DFT results

crystal, symmetry, case, method, "product of bulk resistivity and electron mean free path for current along a, with constant mean free path [×10⁻¹⁶ Ω m²]", c-axis ρ₀λ figure of merit in the constant-mean-free-path approximation [×10⁻¹⁶ Ω m²], "resistivity scaling figure of merit ρλ (constant-λ approximation, from orientation-averaged σ) [×10⁻¹⁶ Ω m²]"
TiCu2P, "I41/amd, #141", after r2SCAN structural relaxation, PBEsol, 15.2, 22.8, 17.1